r2SCAN+rVV10 predicts that W (110) [Im-3m] covered by rhombohedral Ni3Se2 (10-11), lattice match 2 has an interfacial work of separation of 2.87 J m-2, a minimum interfacial distance of 2.45 Å and a CPD of -0.341 eV.

r2SCAN+rVV10 with HSE06 band edges gives cubic NbN (100) on orthorhombic BaZnF4 (010) (remark: this method failed a lab check: a barrier's change between two metals on one substrate) a barrier height ΦBn of 0.472 eV and a barrier height ΦBp of 6.69 eV.

r2SCAN+rVV10 with HSE06 band edges gives tetragonal Cu2CdSnTe4 (001) with a tetragonal SnF4 (001) overlayer a valence-band edge of SnF4 above that of Cu2CdSnTe4 of -5.88 eV and a conduction-band edge of SnF4 above that of Cu2CdSnTe4 of -0.849 eV.

r2SCAN+rVV10 with HSE06 band edges gives orthorhombic CuSe2 (010) on tetragonal RbAgO (101) (remark: this method failed a lab check: a barrier's change between two metals on one substrate) a barrier height ΦBn of 2.05 eV and a barrier height ΦBp of 0.829 eV.